Calculated properties

PBEsol gives MoTiCS (P-6m2) a calculated E_gap of 0.00 eV. PBE predicts that CsCl-type AlRu (+2.4% uniaxial strain along [001], other dimensions held) has an average nearest-neighbour interatomic distance of 2.622 Å, a shortest Ru–neighbor distance in the first coordination shell of 2.622 Å and a longest Ru bond length in the first coordination shell of 2.622 Å.